DFT results

* cleavage of adsorbed BH₂OC(CF₃)(CHC(CF₃)(O)) into surface-bound hexafluoroacetylacetonate and BH₂ on the (111) face of rhodium, hfac: hexafluoroacetylacetonate: harmonic transition-state theory on optB88-vdW//rev-vdW-DF2 (remark: the same calculation in rev-vdW-DF2 missed its lab check on barriers; the barrier may be far too high, as the path may not begin at the reactant's lowest pose) log10 of the reverse rate constant in s⁻¹ at 300 °C, per site at unit coverages 7.9, log10 of the reaction probability per incident gas molecule at 300 °C 0.0
* polar o-ZrO₂ with 6.25% of the cations replaced by Y and 1.56% of the O sites left vacant as compensation, (001) film with ε_xx = ε_yy = -2% in the film plane, one quasirandom Zr₃₀Y₂O₆₃ supercell, monodomain, index 1 for the long axis, index 3 for the polarization direction relative to fluorite: r2SCAN (remark: not checked against measurements) C44 83 GPa, C55 83 GPa, C66 124 GPa